DFT results

Crystal & System & Method & Remark & Binding energy E$_b$ of the hafnium 4f7/2 level with respect to the vacuum level of the surface without adsorbates (calibrated to one measured line) [eV] \\
\hline
hydroxylated m-HfO$_2$(-111) with 2.3 terminal OH, 2.3 bridging OH and 2.3 H$_2$O per nm² & surface Hf atom (bonded to 6 O, and to N of the adsorbate; 1.9 Å below the adsorbate-free surface's top heavy atom) beside reacted Hf(NEtMe)4 (turned into C12H33HfN4 (with H from the slab, on Hf and O)), 0.76 nm⁻² coverage & r2SCAN ΔSCF on r2SCAN+rVV10 geometries & its lab check passed, but had no case like this; its calibration, in a metal, may not carry over; other products may be lower; less sure for a transition metal in a compound & 20.92 \\